When Ba2CaMoO6 in Fm-3m is calculated with DFT-HSE06, the calculated band gap is 3.46 eV.
When ordered SiTe0.5S0.5 in P21/m, monoclinic is calculated with DFT-HSE06 (remark: without spin-orbit coupling), the calculated band gap is 0.00 eV.
When V2TiO4 in P-1, triclinic is calculated with r²SCAN+U, the calculated band gap is 0.66 eV.
We ran r²SCAN+rVV10 on Ti3MnSe6 in R-3, rhombohedral and found that its calculated band gap is 0.00 eV.